DFT results

* Pb2ZrTiO6 in I4mm, -0.8% biaxial strain in the (001) plane: LDA orientationally averaged effective hole mass (harmonic average) 0.493 m₀
* GaIn2PAs2 in Imm2, biaxially strained by +1.5% in the (100) plane, cell otherwise fixed: PBE ⟨d_NN⟩ 2.578 Å, min. As–1NN distance 2.553 Å, d_max from As to its first coordination shell 2.676 Å
* ZnMg5O6 in P2/m: r2SCAN computed min. direct gap 4.618 eV
* AlGaCu2O4 in Pnnm, -3% biaxial strain parallel to (001): TASK electron effective mass 0.66 m₀
* B2NP in R3m, +0.75% biaxial strain parallel to (0001): PET-OMAD-S (machine-learned potential) (remark: without LO-TO splitting) highest phonon wavenumber at q = 0 (without LO–TO splitting) 992 cm-1
* Pb3Ba3P4S16 in C2/m: PBEsol electron effective mass 0.63 m₀
* Hf3Zr4N7 in C2/m, +1% biaxial strain parallel to (001): vdW-DF computed energy gap 0.00 eV
* NbTi4N5 in C2/m, +2% biaxial strain parallel to (010): r2SCAN mean atomic volume 10.0 Å³ per atom